{"formula": "the reaction Ni(CH2CHCH2)(Cp)* → Ni(CH2CCH2)(Cp)* + H* on Ni-terminated δ-Ni2Si(100) (axes b < a < c) precovered with 2.9 N(CH3)2 per nm²", "case": "1.05 nm² cell", "xc": "harmonic transition-state theory on rev-vdW-DF2", "remark": "this method missed its lab check on clean surfaces' barriers; the layer rearranges into a higher form than its reference, and a lower one may exist; may be too fast, as any rise to the separated fragments isn't counted", "log10 of the reaction probability per collision from the gas (300 °C, if the layer doesn't block it)": -3.2}
{"formula": "AlN(0001), with three F for every four top Al atoms", "case": "surface Al atom (bonded to 3 N; 2.1 Å below the adsorbate-free surface's top heavy atom) beside intact adsorbed AlMe3, coverage 1.00 per nm²", "xc": "HSE06 ΔSCF on r2SCAN+rVV10 geometries", "remark": "its lab check passed, but had no case like this; the slab has an unscreened polarization field; the slab's own field lowers the top's lines by roughly 0.55 eV against the substrate's; its calibration, in a metal, may not carry over; a bond of the surface opens", "core-level Al 2p3/2 binding energy (from the vacuum level of the adsorbate-free surface, calibrated to one measured line) [eV]": 80.87}
{"formula": "one chlorine atom adsorbed on a 1T-phase SnS₂ monolayer", "xc": "transition-state theory on r2SCAN+rVV10", "remark": "this method missed its lab check on barriers; the prefactor is assumed, and may be tenfold off", "rate per path of hopping in the easiest direction (25 °C) [s⁻¹]": 1.5e+06, "rate per path of hopping in the easiest direction (100 °C) [s⁻¹]": 3.9e+07, "rate per path of hopping in the easiest direction (250 °C) [s⁻¹]": 1.8e+09, "rate per path of hopping in the easiest direction (400 °C) [s⁻¹]": 1.6e+10}
{"formula": "beta-Si₃N₄", "case": "complex formed by Ti substituting for Si and Al substituting for Si, charge 0, spin 1/2, about C1 symmetry, nucleus: Si with 4 N at 1.72 to 1.77 Å, 1.77 Å from the atom with the most spin, the higher in isotropic coupling's size of 2 such", "xc": "hybrid DFT (HSE06)", "net spin on the atom (in its Voronoi cell) [electrons]": 0.000, "net s spin on the atom (in its PAW sphere) [electrons]": -0.003, "net p spin on the atom (in its PAW sphere) [electrons]": -0.007, "net d spin on the atom (in its PAW sphere) [electrons]": 0.005}
{"formula": "amorphous gallium-zinc oxide (5:1 Ga:Zn)", "case": "Zn atom (bonded to 4 O; to 5 O without the defect; 2.27 Å from the defect) at an O vacancy (charge 0; the missing O was bonded to 2 Ga and 1 Zn; nearest metals Ga at 1.4 Å, Ga at 1.6 Å, Zn at 2.3 Å, Ga at 2.8 Å and Ga at 3.2 Å)", "xc": "DFT (r2SCAN)", "remark": "such values missed their lab check; a learned potential made the glass", "quadrupole coupling C_Q of ⁶⁷Zn [MHz]": 24.1, "field-gradient asymmetry η": 0.09}
{"formula": "baddeleyite-type HfO₂", "case": "complex formed by interstitial Cu and Sr substituting for Hf, charge +2, spin 1/2, about C1 symmetry, nucleus: Hf with 7 O at 2.02 to 2.29 Å, 3.93 Å from the atom with the most spin", "xc": "PBEsol on HSE06 geometries", "remark": "the isotropic part lacks core polarization", "isotropic ¹⁷⁷Hf hyperfine coupling a [MHz]": 3.20, "axial ¹⁷⁷Hf hyperfine coupling b (A∥ = a + 2b) [MHz]": 3.53}
{"formula": "amorphous oxide with a metal composition of In:Ga:Zn = 1:1:2", "case": "Ga atom (bonded to 4 O at 1.80 to 1.89 Å) (the highest in coupling of 3 such), defect-free, quenched sample 8", "xc": "r2SCAN with semicore states", "remark": "such values missed their lab check; a learned potential made the glass", "quadrupole coupling C_Q of ⁷¹Ga [MHz]": 21.3}
{"formula": "interstitial Si near the interface of Si4O5N2 on Si(001)", "case": "1.6 Å into the Si from interface 1, bonded to 5 Si at charge +2, bonded to 4 Si at charge -1", "xc": "DFT (r2SCAN)", "remark": "one site in one model; shallow levels aren't counted; the defect moves or rebonds away from this site", "stable charge with the Fermi level at the VBM of Si [e]": 1, "stable charge with the Fermi level at the CBM of Si [e]": 0.00}
{"formula": "P vacancy-H complex in the near-interface region of coherent In₀.₅Ga₀.₅As on (001) InP", "case": "2.3 Å into the InP from interface 1", "xc": "hybrid DFT (HSE06)", "remark": "one site in one model; a metastable level; this method missed its lab check", "transition level above valence band of In0.5Ga0.5As (+1/0) [eV]": 0.02}
{"formula": "alpha-Al2O3", "sg": "R-3c", "case": "La on Al's site next to Zr on Al's site, in its lowest form at each charge", "xc": "hybrid DFT (HSE06)", "remark": "not checked against measurements", "transition level above valence band (+1/0) [eV]": 6.15, "pressure coefficient of the transition level's height above the valence band (+1/0) [meV/GPa]": 12, "pressure coefficient of the transition level's depth below the conduction band (+1/0) [meV/GPa]": 39}
{"formula": "amorphous Ga2O3", "case": "O atom (bonded to 4 Ga; 3.50 Å from the defect) at an O vacancy (charge +2; the missing O was bonded to 3 Ga; nearest metals Ga at 2.4 Å, Ga at 2.5 Å, Ga at 2.7 Å, Ga at 3.1 Å and Ga at 3.7 Å)", "xc": "LAK on r2SCAN geometries", "remark": "such values missed their lab check; a learned potential made the glass; includes a lasting rearrangement of the glass", "quadrupole coupling C_Q of ¹⁷O [MHz]": 2.10}
{"formula": "amorphous oxide with a metal composition of In:Ga:Zn = 3:1:1", "case": "O atom (bonded to 1 In, 1 Ga and 1 Zn; 3.92 Å from the defect) at an O vacancy holding one H (charge -1; as H on metal; the missing O was bonded to 2 In and 2 Zn; nearest metals Zn at 1.7 Å, Zn at 1.9 Å, In at 2.4 Å, Zn at 2.5 Å and Ga at 3.2 Å)", "xc": "HSE06 on r2SCAN geometries", "remark": "such values missed their lab check; a learned potential made the glass; it may ionize in a larger cell; metals trap two of the electrons, and in HSE06 such forms are almost never as stable as charge +1; includes a lasting rearrangement of the glass", "quadrupole coupling C_Q of ¹⁷O [MHz]": -3.96}
{"formula": "amorphous indium-gallium oxide (1:1 In:Ga)", "case": "O atom (bonded to 2 In and 2 Ga; 3.28 Å from the defect) at interstitial H (charge -1; as a hydroxyl; nearest metals Ga at 2.3 Å, Ga at 2.6 Å, In at 2.6 Å, In at 2.9 Å and Ga at 3.1 Å)", "xc": "DFT (r2SCAN)", "remark": "not checked against measurements; a learned potential made the glass; metals trap two of the electrons, and in HSE06 such forms are almost never as stable as charge +1; includes a lasting rearrangement of the glass; without the cell's charged background, about 0.2 eV higher per unit of positive charge; with the core hole its sign may differ", "initial-state O 1s binding-energy shift (relative to its element's mean in the defect-free film) [eV]": -0.28, "initial-state O 1s binding-energy shift (relative to the same atom without the defect) [eV]": 0.17}
{"formula": "SiH₃(NiPr₂)-adsorbed hydroxylated bixbyite In₂O₃ (111) surface, 3.4 bridging OH groups/nm²", "case": "coverage 0.56 per nm², intact", "xc": "RPBE-D3//r2SCAN+rVV10", "remark": "not checked against measurements; at best metastable, as a reacted form is lower in r2SCAN+rVV10; a bond of the surface opens", "adsorption energy (negative if bound) [eV]": -0.67}
{"formula": "monoclinic (P21/c) Hf0.5Zr0.5O2 with La on 3.12% of the cation sites and P on 3.12% of the cation sites", "case": "stress-free, one quasi-random Hf15Zr15LaPO64 cell", "xc": "DFT-LDA", "remark": "not checked against measurements", "shortest edge of the pseudocubic cell [Å]": 5.102, "middle edge of the pseudocubic cell [Å]": 5.148, "longest edge of the pseudocubic cell [Å]": 5.258}
{"formula": "W segregant at the N-terminated Rh(111)/WC-type TaN(0001) coincidence interface", "case": "one solute atom per 1.00 nm², matched at 16:13 surface cells, rotated by 13.9°, TaN strained by 1.5% and 1.5%", "xc": "DFT (r2SCAN)", "remark": "not checked against measurements; an idealized interface, with no sites tried inside the TaN; the host has moments that may be an artifact; may not be fully relaxed; the fracture surfaces are metastable", "free-surface segregation energy from a substitutional site in bulk Rh (negative if bound) (solute on the TaN fracture surface) [eV]": 0.86}
{"formula": "AlSb", "sg": "F4̄3m", "case": "Al-site Fe at the 30° Sb-core Shockley partial, Burgers vector 1/6⟨112⟩, line along ⟨110⟩, glide plane (111), core structure: glide set, with its core atoms paired along the line, one defect per 17.5 Å of line", "xc": "HSE06 on r2SCAN geometries", "remark": "the same calculation in r2SCAN missed its lab check in Si", "binding energy to the dislocation (positive if they attract, charge 0) [eV]": 0.42}
{"formula": "Pca2_1 ZrO₂ (111) slab in vacuum (6 cation layers)", "case": "polar axis c, with 1 × (OH⁻ added on the positive face and H⁺ added on the negative face), doped with 2 N for O and 1 O vacancy per 46 Å² cell, dopants in the outermost cation layer at the polarization's positive face", "xc": "PBEsol on r2SCAN+rVV10 geometries", "remark": "not checked against measurements; includes a lasting rearrangement of the host", "solution energy (taking up NH3 and giving off H2O) [eV per N]": 1.898}
{"formula": "interstitial O in amorphous InGaZnO4", "case": "at a site where it rests at charge 0 as a peroxide ion, with O bonded to Ga at 2.04 Å, Zn at 2.16 Å, In at 2.27 Å, and O bonded to Ga at 2.06 Å, Ga at 2.15 Å, In at 2.42 Å, Fermi level at the conduction band minimum, against ½O2", "xc": "DD-PBE0", "remark": "a learned potential made the glass; not checked against measurements, and a related check on crystals missed; one site in one model; includes a lasting rearrangement of the glass", "formation energy (charge -2) [eV]": -1.97}
{"formula": "adsorbed Al monomer on Pt(111) stretched biaxially by 3%", "xc": "transition-state theory on RPBE with PBEsol's prefactor", "remark": "not checked against measurements; the prefactor is assumed, and may be tenfold off", "rate per path of exchange with a surface atom (25 °C) [s⁻¹]": 8.2e+06, "rate per path of exchange with a surface atom (100 °C) [s⁻¹]": 1.2e+08, "rate per path of exchange with a surface atom (250 °C) [s⁻¹]": 2.6e+09, "rate per path of exchange with a surface atom (400 °C) [s⁻¹]": 1.4e+10}
{"formula": "α-cristobalite SiO2(101) with 4.9 single silanols per nm²", "case": "band of the O-H stretch of OH bonded to Si (the higher in wavenumber of 2 such; one mode per cell) at the reacting site after the step Zn-O-H* + HfCl4 → Zn-O-HfCl3* + HCl (earlier: ZnMe2 binds at O-H and loses Me as CH4, then H2O replaces the grafted group's Me with OH, releasing CH4), 1.6 nm² cell", "xc": "rev-vdW-DF2", "remark": "such values missed their lab check in r2SCAN+rVV10; the product may have lower forms", "harmonic wavenumber [cm-1]": 3699}
{"formula": "O at the coincidence interface of Cu(111) with two sheets of 2H-MoS2", "case": "one solute atom per 1.04 nm², matched at 19:12 surface cells, rotated by 6.6°, MoS2 strained by -0.2% and -0.2%", "xc": "r2SCAN+rVV10", "remark": "not checked against measurements; an idealized interface, with no sites tried inside the MoS2", "segregation energy from an interstitial site in bulk Cu (negative if bound) (most stable site) [eV]": -0.90}
{"formula": "the reaction Mo(CH2CHCH2)Cp(CO)2* → MoCp(CO)2* + CH2CHCH2* on Mo(321) precovered with 6.6 CO per nm²", "case": "1.67 nm² cell", "xc": "harmonic transition-state theory on optB88-vdW//rev-vdW-DF2", "remark": "the same calculation in rev-vdW-DF2 missed its lab check on clean surfaces' barriers; the barrier may be far too high, as the path may not begin at the reactant's lowest pose; any barrier to entering the layer is left out; the saddle is mainly another motion than the bond's breaking; may be too fast, as any rise to the separated fragments isn't counted", "log10 of the reaction probability per collision from the gas (300 °C, if the layer doesn't block it)": 0.0}
{"formula": "Cl diffusion along the (11-22)[1-100] symmetric tilt grain boundary in hcp Ru", "xc": "DFT (PBEsol)", "remark": "the same calculation in r2SCAN missed its lab check", "activation energy including any defect formation (along [1-100]) [eV]": 3.78, "activation energy including any defect formation (along [11-2-3]) [eV]": 3.01, "activation energy in the easiest direction minus the bulk's [eV]": -1.06, "activation energy in the easiest direction minus the bulk's, plus the segregation energy [eV]": -1.94}
{"formula": "sinoite (Si₂N₂O)", "case": "complex formed by P substituting for Si and P substituting for Si, charge +1, spin 1/2, about C1 symmetry, nucleus: N with 1 P at 1.67 Å and 2 Si at 1.75 Å, 1.67 Å from the atom with the most spin", "xc": "r2SCAN on HSE06 geometries", "remark": "this charge is never the stable one; in a test radical the isotropic part was over 25% off the all-electron value", "isotropic ¹⁴N hyperfine coupling a [MHz]": 31.6, "axial ¹⁴N hyperfine coupling b (A∥ = a + 2b) [MHz]": 3.46}
{"formula": "Pd interface diffusion at the Rh(111) ∥ α-Al₂O₃(0001) CSL interface (Al-terminated)", "case": "matched at 3:1 surface cells, rotated by 30°, Al2O3 strained by -2.2% and -2.2%", "xc": "RPBE", "remark": "the same calculation in r2SCAN missed its lab check; an idealized interface; the cell's two interfaces act on each other across the thin layer", "energy of the substitutional Pd above the most stable state of Pd there [eV]": 0.00, "energy of the pair of substitutional Pd and a vacancy on Rh sites above the most stable state of Pd there [eV]": 0.78}
{"formula": "ordered AlSb₀.₇₅As₀.₂₅", "sg": "P4̄3m", "case": "interstitial Au, an ordered alloy", "xc": "DD-RSH-CAM", "distance from the Au atom to its nearest neighbour, Al (charge +1) [Å]": 2.63, "distance from the Au atom to its nearest neighbour, Al (charge 0) [Å]": 2.73}
{"formula": "Si-C bond rupture in the SiF₃-C₆H₅ model cluster by HF₂⁻(aq), representing a pristine or plasma-processed low-k film", "case": "3 further explicit waters, etchant at 1 mol/L, associative path", "xc": "ωB97M-V/SMD//B3LYP-D4", "remark": "this method missed its lab check; no saddle was found, so a constrained structure stands in for it", "Gibbs energy of the first transition state relative to the separated reactants (Si-F forms, 25 °C) [kJ/mol]": 29.7}
{"formula": "amorphous oxide with a metal composition of In:Ga:Zn = 2:1:3", "case": "Zn atom (neighbours O at 1.98, 1.99 and 2.00 Å; H at 1.61 Å; nearest metal Zn at 2.71 Å; 1.61 Å from the defect) at interstitial H (charge -1; as H on metal; nearest metals Zn at 1.6 Å, In at 1.9 Å, In at 3.1 Å, In at 3.3 Å and Zn at 3.5 Å)", "xc": "LAK on r2SCAN geometries", "remark": "such values missed their lab check; a learned potential made the glass; usually not the lowest form at this charge", "quadrupole coupling C_Q of ⁶⁷Zn [MHz]": -12.3, "field-gradient asymmetry η": 0.63}
{"formula": "bare Ge(100), with buckled dimers (p(2×2))", "case": "band of the Hf-N stretch of N bonded to two C and Hf (one mode per cell) at the reacting site after the step Hf(NEtMe)4 → Hf(NEtMe)3* + NEtMe*, 1.3 nm² cell", "xc": "r2SCAN+rVV10", "remark": "the product may have lower forms", "mean length of the stretching bonds [Å]": 2.019, "Cartesian force constant between the bond's two atoms (along the bond) [eV/Å²]": 16.9, "share of the named motion in the band [%]": 34}
{"formula": "hydrogen transfer to the surface (Si₂H₆* → SiH₃SiH₂* + H*) on tetragonal WSi₂(112) with Si termination and an initial Si adatom density of 9.6 nm⁻²", "case": "1.24 nm² cell", "xc": "harmonic transition-state theory on r2SCAN+rVV10//rev-vdW-DF2", "remark": "the same calculation in rev-vdW-DF2 missed its lab check on clean surfaces' barriers; the surface itself rearranges", "log10 of the forward rate constant in s⁻¹ (200 °C)": 9.4, "log10 of the forward rate constant in s⁻¹ (300 °C)": 9.8, "log10 of the forward rate constant in s⁻¹ (400 °C)": 10.0, "log10 of the backward rate constant in s⁻¹ (300 °C, per site at unit coverages)": 1.0, "log10 of the reaction probability per collision from the gas (300 °C)": -0.1}
{"formula": "rock salt Zn0.67Mg0.33O with Se on 2.08% of the anion sites", "case": "stress-free, one quasi-random Zn32Mg16O47Se cell", "xc": "DFT-LDA", "remark": "the same calculation in HSE06 missed its lab check", "theoretical band gap (counting any defect levels) [eV]": 1.51}